ZrSnSe4, 2D sheet by optB86b-vdW => electronic density of states near the Fermi level (within about 0.4 eV) 0.285 states/eV per atom
Ba4BiTeO (Cmcm, #63) by PBEsol (remark: doubtful: it relaxed to a cell whose proportions differ from the given one's by over 8%) => electronic density of states near the Fermi level (within about 0.4 eV) 0.691 states/eV per atom
Ni3Sb2As2 (P21/c, #14) by r2SCAN+rVV10 => electronic density of states near the Fermi level (within about 0.4 eV) 0.479 states/eV per atom
Ca2IrPt3Si4 (C222, #21), Ti on the Ca site (Ti_Ca), 1 in 6 by HSE06 => electronic density of states near the Fermi level (within about 0.4 eV) 0.276 states/eV per atom
Co2Pd5Ni4 (P2/m, #10), Al on the Co site (Al_Co), 1 in 6 by N12 => electronic density of states near the Fermi level (within about 0.4 eV) 1.327 states/eV per atom, spin polarization near the Fermi level -46.14 %, net μ_spin per cell 17.68 μ_B, maximum local spin moment 1.770 μ_B
GeSi15 (R3, #146), Sb on the Si site (Sb_Si) (site 5 of 7), 1 in 30 by HISS+SOC => electronic density of states near the Fermi level (within about 0.4 eV) 0.151 states/eV per atom
Ta2CSeS (P2/m, #10) by rVV10 => electronic density of states near the Fermi level (within about 0.4 eV) 0.254 states/eV per atom, energy of mixing ΔE_mix (reference states: Ta2CS2 and Ta2CSe2, both in space group R-3m) -0.612 meV/atom
Y3Fe2B2N3 (I4/mmm, #139) by HSE06 => electronic density of states near the Fermi level (within about 0.4 eV) 0.169 states/eV per atom, spin polarization near the Fermi level -2.70 %, maximum local spin moment 2.379 μ_B
Rh2PdSn (I4/mmm), neutral Pd vacancy, 32-atom cell by PBEsol => electronic density of states near the Fermi level (within about 0.4 eV) 1.058 states/eV per atom
TiTa2VSi8 (C2), neutral Si vacancy (next to 2 Si, 4 Ta and 2 Ti), 36-atom cell by r2SCAN+rVV10 => electronic density of states near the Fermi level (within about 0.4 eV) 0.380 states/eV per atom
Y2AuIn8 (Cmmm) by LDA => electronic density of states near the Fermi level (within about 0.4 eV) 0.407 states/eV per atom
CsMnVCl6 (P312) by r2SCAN (remark: doubtful: the run may have ended in a false, metastable or unconverged electronic or spin state) => electronic density of states near the Fermi level (within about 0.4 eV) 0.407 states/eV per atom
Rb8Pt2As3P (Cm, #8) by r2SCAN => electronic density of states near the Fermi level (within about 0.4 eV) 0.698 states/eV per atom, energy of mixing ΔE_mix (reference states: Rb4PtAs2 and Rb4PtP2, both in space group R-3m) -0.203 meV/atom
Ti2Ag (I4/mmm, #139) by PBEsol => electronic density of states near the Fermi level (within about 0.4 eV) 0.801 states/eV per atom
Fe13Ge3 (Pm-3m), Au substituting for Ge, 1 in 6 by PBEsol => electronic density of states near the Fermi level (within about 0.4 eV) 0.969 states/eV per atom, spin polarization near the Fermi level -13.44 %, net μ_spin per cell 52.72 μ_B, maximum local spin moment 2.491 μ_B
Ti2PtSi2 (P4/mbm, #127), neutral B interstitial defect (B_i), 30-atom cell by optB88-vdW => electronic density of states near the Fermi level (within about 0.4 eV) 0.564 states/eV per atom
ZrTa4C3 (P63/mmc, #194) by r2SCAN => electronic density of states near the Fermi level (within about 0.4 eV) 0.458 states/eV per atom
Ge5Si2C9 (Pm, #6), Li on the Si site (Li_Si) (next to 1 C), 25% Li by HSE06 => electronic density of states near the Fermi level (within about 0.4 eV) 0.101 states/eV per atom
Mg2YSnN (P4/mmm, #123) by r2SCAN => electronic density of states near the Fermi level (within about 0.4 eV) 0.069 states/eV per atom
Ca4PtBiO (I4mm, #107), neutral Ca-on-Bi antisite (Ca_Bi), 35-atom cell by vdW-DF2 => electronic density of states near the Fermi level (within about 0.4 eV) 0.457 states/eV per atom
NbW4AlN6 (P3m1, #156) by optB88-vdW => electronic density of states near the Fermi level (within about 0.4 eV) 0.621 states/eV per atom
NiAgS4 (P2/c, #13), neutral S vacancy (V_S) (site 2 of 2), 24-atom cell by BEEF-vdW => electronic density of states near the Fermi level (within about 0.4 eV) 0.491 states/eV per atom
NbW7 (P4/mmm) by BLYP => electronic density of states near the Fermi level (within about 0.4 eV) 0.436 states/eV per atom
Ba4SrAu5 (P4/mmm, #123), Cd on the Au site (Cd_Au) (site 1 of 3), 20% Cd by HSE06 => electronic density of states near the Fermi level (within about 0.4 eV) 0.680 states/eV per atom